DFT results

Task: estimate the HISS result for N replacing O near the interface of an amorphous HfO₂ layer on amorphous InGa₃Zn₂O₈ (1.5 Å into the amorphous InGa3Zn2O8 from interface 1, at a site bonded to 2 Ga + 1 Hf) (remark: one site in one model; a metastable level in HSE06; the glass itself may hold the carrier; a nearby site is lower; a lower state of another sort isn't counted; includes a wider rearrangement of the stack; not converged with the cell's size; an unsure charge correction; the same calculation in HSE06 missed its lab check).
Answer: (+3/+2) charge transition level above the a-InGa₃Zn₂O₈ VBM 3.12 eV

Q: What does DFT-HSE06 give for N replacing O near the interface of an amorphous Al₂O₃ layer on amorphous InGa₃Zn₂O₈ (5.2 Å into the amorphous Al2O3 from interface 1, at a site bonded to 4 Al) (remark: one site in one model; this method missed its lab check)?
A: The (0/-1) charge transition level above the a-InGa₃Zn₂O₈ VBM is 2.24 eV, the (0/-1) charge transition level below the CBM of amorphous InGa₃Zn₂O₈ is 0.62 eV, the (0/-1) charge transition level above the a-Al₂O₃ VBM is 1.88 eV and the (0/-1) charge transition level below the CBM of amorphous Al₂O₃ is 3.55 eV.